[PET-OMat-S (machine-learned potential)] Ni7Al (I4/mmm): lowest optical phonon frequency at Γ (imaginary shown as negative) = 151.2 cm⁻¹
[PBEsol] Na3VBr6 (C2): lowest optical phonon frequency at Γ (imaginary shown as negative) = 37.17 cm⁻¹
[HSE06] Lu2C3N6 (R32, no. 155): computed maximum bandgap in the neighbourhood of the Fermi energy = 4.948 eV, computed gap between the highest occupied and lowest unoccupied levels = 4.948 eV
[SOGGA11] TlSe-type InGaTe2 (I4/mcm), Pb substituting for In, 1 in 8 (remark: doubtful: it relaxed to a cell whose proportions differ from the given one's by over 8%): ΔE_sub = -0.1 eV
[N12-SX] Na2LiCoH6, (110)-oriented slab, about 7 Å thick: electron affinity = 2.0 eV
[HSE06] Ba2Nb5O9 (P4/mmm, no. 123), Cs_Ba, 1 in 4: DOS near EF (about ±0.4 eV) = 0.113 states/eV per atom
[r2SCAN+rVV10] FeCu3O6 (Cmmm, no. 65), F_O (4-fold site), 1 in 18 (remark: not the ground state; doubtful: the cell isn't fully relaxed): DOS near EF (about ±0.4 eV) = 0.288 states/eV per atom, spin polarization near the Fermi level = -43.14 %, net spin magnetisation per cell = 20 μ_B, maximum atom-resolved spin moment = 3.966 μ_B
[PBEsol] ZnIn6SiN8 (P-42m, no. 111), Al_Si, 1 in 4 (remark: doubtful: the moment doesn't fit the electron count, so bands are partly filled on this k-mesh): computed gap between the highest occupied and lowest unoccupied levels = 0.000 eV
[WC] Cd4SeS3 (P-43m) (remark: doubtful: it includes the strain energy of another functional's geometry): CdS–CdSe mixing energy (F-43m endmembers as reference) = 4.408 meV per atom
[LDA] TlHSnF6 (P1), neutral Tl vacancy, 36-atom cell: computed maximum bandgap in the neighbourhood of the Fermi energy = 3.073 eV, computed gap between the highest occupied and lowest unoccupied levels = 0.195 eV
[PBEsol] KMgSbBr2Cl4 (C2, no. 5): formation energy per atom = -1.4 eV atom⁻¹
[r2SCAN+D3(BJ)-ATM] In2BAs3 (P3m1, no. 156), V_As⁰ (site 5 of 6), 48-atom cell, from the pure elements: defect formation energy = 1.9 eV